First-principles data

With LDA, we obtain for monoclinic (P21/c) ZrO$_2$ with La on 12.5% and Ce on 6.25% of cation sites and compensating vacancies on 3.12% of O sites (zero pressure, one Zr$_{26}$La$_4$Ce$_2$O$_{62}$ SQS) a tr(ε^S)/3 (static, relative) of 21.4, a lowest principal static dielectric constant at constant strain of 18.7, an intermediate principal static dielectric constant at constant strain of 21.6 and a maximum principal value of the clamped static dielectric tensor (constant strain) of 23.8. With LDA, we obtain for Bi-doped rutile TiO$_2$ with 1 Bi replacing Ti and 1 interstitial H per 8 formula units (most stable of the configurations considered, sp. gr. P1, a ≤ b (ideal rutile axes), single domain at 0 K, cell fixed at its stress-free shape and volume) (remark: the same calculation in r2SCAN+rVV10 missed its lab check; the cell is polar, so this may be a frozen ferroelectric's response; undoped rutile TiO2 comes out much too soft) an avg. static dielectric constant κ of 60.6, a static ε$_r$ (E ∥ a) of 50.1, a static dielectric constant along b of 57.0 and a static dielectric constant along c of 74.7. Calculations on t-HfO$_2$:Ca (P42/nmc) with 3.12% Ca on the cation sublattice and 1.56% charge-compensating V_O on the O sublattice (+1% biaxial strain relative to the polar phase's (111) plane, lowest-energy orientation for this phase, one Hf$_{31}$CaO$_{63}$ SQS cell) with LDA (remark: the same calculation in r2SCAN+rVV10 missed its lab check; the tetragonal cell is distorted, and is tetragonal only on average) yield a tr(ε^S)/3 (static, relative) of 26.8, a static relative permittivity perpendicular to the film plane, strain held fixed, 4-fold axis inclined about 55° to the normal of 25.4, a lowest principal static dielectric constant at constant strain of 20.7, an intermediate principal static dielectric constant at constant strain of 27.9 and a maximum principal value of the clamped static dielectric tensor (constant strain) of 31.9. Calculations on tetragonal (P42/nmc) Hf0.25Zr0.75O2 with Sc on 6.25% of the cation sites and compensating vacancies on 1.56% of the O sites (stress-free, one quasi-random Zr23Hf7Sc2O63 cell) with PBEsol (remark: the same calculation in r2SCAN+rVV10 missed its lab check) yield a tr(ε^S)/3 (static, relative) of 49.3, a lowest principal static dielectric constant at constant strain of 20.6, an intermediate principal static dielectric constant at constant strain of 62.7 and a maximum principal value of the clamped static dielectric tensor (constant strain) of 64.5. Calculations on ZrO$_2$, tetragonal, S.G. P42/nmc, cation sites 12.5% Ga and 12.5% Ta (zero pressure, one Zr$_{24}$Ga$_4$Ta$_4$O$_{64}$ SQS) with HSE06 (remark: the same calculation in r2SCAN+rVV10 missed its lab check; the tetragonal cell is distorted, and is tetragonal only on average) yield a tr(ε^S)/3 (static, relative) of 44.1, a lowest principal static dielectric constant at constant strain of 18.4, an intermediate principal static dielectric constant at constant strain of 49.7 and a maximum principal value of the clamped static dielectric tensor (constant strain) of 64.2. With r²SCAN+rVV10, we obtain for Co-substituted polar orthorhombic ZrO$_2$ with Co on 3.12% of cation sites and 1.56% of the O sites vacant to compensate it (zero pressure, one Zr$_{31}$CoO$_{63}$ SQS) a tr(ε^S)/3 (static, relative) of 25.0, a static relative permittivity ε$_r$ along the long axis a at constant strain of 21.3, a strain-clamped static dielectric constant ε$_{bb}$ of 26.3 and an ε$_{33}$^S (static, polar axis c) of 27.5. Calculations on tetragonal Hf$_{0.5}$Zr$_{0.5}$O$_2$:Sn (P42/nmc, Sn at 37.5% of cations) (zero pressure, one Sn$_{12}$Hf$_{10}$Zr$_{10}$O$_{64}$ SQS) with LDA (remark: the same calculation in r2SCAN+rVV10 missed its lab check; the cell is held, and may deform if free; linear only in small fields) yield a tr(ε^S)/3 (static, relative) of 41.6, a lowest principal static dielectric constant at constant strain of 17.7, an intermediate principal static dielectric constant at constant strain of 34.9 and a maximum principal value of the clamped static dielectric tensor (constant strain) of 72.2. Calculations on Mg-substituted polar orthorhombic ZrO$_2$ with Mg on 3.12% of cation sites and 1.56% of the O sites vacant to compensate it (film orientation (001), -2% biaxial strain, Zr$_{31}$MgO$_{63}$ simulation cell, one quasi-random structure) with LDA (remark: not checked against measurements) yield a tr(ε^S)/3 (static, relative) of 23.7, a static dielectric constant perpendicular to the film plane at constant strain of 27.1, a direction-averaged optical permittivity of 5.42, a static relative permittivity ε$_r$ along the long axis a at constant strain of 19.8, a strain-clamped static dielectric constant ε$_{bb}$ of 24.3 and an ε$_{33}$^S (static, polar axis c) of 27.1. Calculations on Cr-substituted polar orthorhombic Hf$_{0.5}$Zr$_{0.5}$O$_2$ with Cr on 6.25% of cation sites and 1.56% of the O sites vacant to compensate it (zero pressure, one Hf$_{15}$Zr$_{15}$Cr$_2$O$_{63}$ SQS) with PBEsol yield a tr(ε^S)/3 (static, relative) of 23.8, a static relative permittivity ε$_r$ along the long axis a at constant strain of 20.9, a strain-clamped static dielectric constant ε$_{bb}$ of 25.7 and an ε$_{33}$^S (static, polar axis c) of 24.7. With LDA, we obtain for monoclinic (P21/c) Hf0.5Zr0.5O2 with Lu on 12.5% of the cation sites and compensating vacancies on 3.12% of the O sites (stress-free, one quasi-random Hf14Zr14Lu4O62 cell) a tr(ε^S)/3 (static, relative) of 17.4, a lowest principal static dielectric constant at constant strain of 14.8, an intermediate principal static dielectric constant at constant strain of 17.9 and a maximum principal value of the clamped static dielectric tensor (constant strain) of 19.5. With r2SCAN, we obtain for the P21/c monoclinic phase of Hf$_{0.5}$Zr$_{0.5}$O$_2$ with Sr dopants at 3.12% of cation sites and charge-neutralizing O vacancies at 1.56% of sites (-1% biaxial strain relative to the polar phase's (111) plane, lowest-energy orientation for this phase, one Zr$_{16}$Hf$_{15}$SrO$_{63}$ SQS cell) (remark: not checked against measurements; the monoclinic phase is strongly distorted) a tr(ε^S)/3 (static, relative) of 24.5, a clamped out-of-plane static permittivity, long axis ≈55° and twofold axis ≈55° from the film normal, normal within its acute angle of 22.5, a direction-averaged optical permittivity of 4.64, a lowest principal static dielectric constant at constant strain of 16.6, an intermediate principal static dielectric constant at constant strain of 23.5 and a maximum principal value of the clamped static dielectric tensor (constant strain) of 33.5. Calculations on polar orthorhombic (Pca21) ZrO2 with Ge on 6.25% of the cation sites, with the dopants filling adjacent cation planes in turn, normal to the polar phase's c axis (stress-free, Zr30Ge2O64 cell) with PBEsol yield a tr(ε^S)/3 (static, relative) of 28.1, a static relative permittivity ε$_r$ along the long axis a at constant strain of 22.6, a strain-clamped static dielectric constant ε$_{bb}$ of 30.4 and an ε$_{33}$^S (static, polar axis c) of 31.4.